Simulation summary

CoFe3Ce2P4 (C222, orthorhombic) / optB86b-vdW (remark: doubtful: it includes the strain energy of another functional's geometry) / energy of mixing from CeFe2P2 and CeCo2P2 in the I4/mmm structure 4.155 meV/atom